First-principles data

formula & symmetry & system & observed & method & remark & result \\
\hline
WMoGe4 & F222 & - & - & GGA-PBEsol & - & volume 14.9 Å³ per atom \\
Sr2ZrIrO6 & C2/m & - & - & MACE-MPA-0 (machine-learned potential) & - & lowest optical phonon at the zone centre (negative if imaginary) 58.30 cm⁻¹ \\
NiPt2Mn3Fe2 & Amm2 & - & - & PET-OMat-S (machine-learned potential) & doubtful: it relaxed to a cell whose proportions differ from the given one's by over 8%; without LO-TO splitting & top optical phonon 257 cm⁻¹ \\
10H-silicon carbide & P3m1 & - & SiC (α, wurtzite, P63mc): electron mass 0.6 m_e & r²SCAN & - & mean electron mass 0.47 electron masses \\
Sb2Ga2S5Se & C2 & - & - & r²SCAN & - & bulk modulus 23 GPa \\
Al3ScN4 & R3m & (11-20) plane strained biaxially by -2.25% & - & HSE & - & calculated band gap 4.16 eV \\
C14 TiCr2 & P63/mmc & -1% biaxial strain in the (0001) plane & unstrained TiCr2 (MgZn2 type (C14), P63/mmc): a = 4.932, c = 7.961 Å (high-temperature phase) & r²SCAN & - & lattice constant a 4.806 Å; lattice constant c 7.866 Å; density 6.409 g/cm³; mean distance to the nearest neighbour 2.513 Å; shortest distance from Ti to its first shell of neighbours 2.796 Å; longest distance from Ti to its first shell of neighbours 2.981 Å \\
SnCo & C2/m & - & - & GGA-PBEsol & - & volume 15.9 Å³ per atom \\